First-principles data

formula  case  method  number of N lattice sites left unoccupied  number of Si lattice sites left unoccupied  final count of defect atoms (interstitials + shifted atoms + antisites)  number of replacement atoms (excluding antisites)  final displacement of the primary knock-on atom [Å]
N4Si3  N primary knock-on atom (PKA), β-Si3N4 structure, PKA off the threefold axes with 3 Si neighbors, 182-atom supercell, 0 K, recoil direction [-0.17 0.03 0.14 1], 56° from the direction to a bonded neighbor, impact parameter 1.4 Å with the Si atom 1.0 Å ahead, single trajectory, PKA energy 20.6 eV  r2SCAN molecular dynamics  1  0.00  2  0.00  4.1